Calculations on α-strontium metasilicate (space group C2/c) ((001)-plane biaxial strain: +3.6%) with DFT (PBEsol) yield a low-frequency dielectric constant of 8.6. As measured, unstrained SrSiO3 (C2/c) has a static permittivity of 7 (approximate value).